ordered InP$_{0.5}$As$_{0.5}$(010) [Cm, monoclinic] (thickness t = 10.6 Å) was studied in HSE12, where its ionization energy equals 5.56 eV.
Within GGA-PBEsol, Lu substituting for Pd in L12 PdCu3 [Pm-3m] (1 in 8) is found to have an energy of substitution of 0.27 eV.
Mn$_{2}$Fe$_{5}$Co [P$\bar{6}$m2, hexagonal] was studied in MACE-MPA-0 (machine-learned potential), where its formation energy from the elements equals 0.06 eV atom⁻¹.
Within PET-OMAD-S (machine-learned potential), BaIn3Bi [I4mm] is found to have a formation energy from the elements of -0.34 eV atom⁻¹.
In2Ga4P3Sb3 [P3m1] was studied in DFT-LDA, where its calculated energy of the lowest unoccupied state relative to the highest occupied state equals 0.000 eV.
Within r2SCAN meta-GGA, the (100) surface of CaCu2GeS4 [I-42m] (5.8 Å film) is found to have an ionization energy of 5.06 eV.
ordered SbSe$_{1.5}$S$_{0.5}$ [Cm, monoclinic] was studied in r2SCAN+D3(BJ), where its reciprocal of the direction-averaged inverse hole effective mass equals 0.307 m₀ and its SbSe$_{2}$–SbS$_{2}$ mixing energy (C2/m endmembers as reference) equals -1.847 meV per atom.
Within r2SCAN meta-GGA, Sr$_{4}$Zn(101) [I4/m, tetragonal] (thickness t = 11.2 Å) is found to have an average nearest-neighbor distance of 3.236 Å, a film thickness t from the outermost nuclear positions of 10.72 Å and a closest atom–atom distance of 3.185 Å.
Within HSE06 hybrid DFT, AgAlTeSe [I2$_{1}$2$_{1}$2$_{1}$, orthorhombic] is found to have a D$_{calc}$ of 5.112 g/cm3, an average nearest-neighbor distance of 2.543 Å, a length of lattice vector a of 6.125 Å, a lattice constant b of 6.313 Å, a length of lattice vector c of 11.47 Å and a mean separation ⟨d⟩ between tellurium and its 4 closest neighbors of 2.692 Å.
A (110) film of Rb2TeO2F4 (about 10 Å thick ({10-10} on the underlying hexagonal axes), with Cs for the outermost Rb) was studied in HSE06 hybrid DFT, where its calculated lowest direct bandgap equals 5.046 eV.
Within rev-vdW-DF2, a (110) film of platinum digermanide (thickness: approx. 11 Å) is found to have a vacuum work function of 4.89 eV.
Within WC, a neutral As vacancy (site 8 of 8) in Ga7AlAs8 [Cm] (48-atom cell) is found to have a calculated energy of the lowest unoccupied state relative to the highest occupied state of 0.000 eV.
Within optPBE-vdW, MgLa$_{2}$Cu$_{2}$(101) [P4/mbm, tetragonal] (thickness t = 5.2 Å) is found to have a vacuum work function of 2.96 eV.
Within r2SCAN+SOC, the (10-10) surface of CaPtSn [P-62m] (19.1 Å film) (remark: doubtful: it includes the strain energy of another functional's geometry) is found to have a specific surface energy of 1.01 J/m^2.
Within r2SCAN meta-GGA, Na substituting for Mg in MgTa2O6 [P42/mnm] (1 in 4) is found to have a length of lattice vector a of 4.756 Å, a length of lattice vector c of 9.248 Å, a mean distance between the dopant and its 6 nearest neighbours of 2.231 Å and a volumetric strain based on volume per atom of 1.980 %.
Ta$_{6}$Ag$_{3}$Au [Amm2, orthorhombic] was studied in r2SCAN meta-GGA, where its incompressibility equals 183 GPa.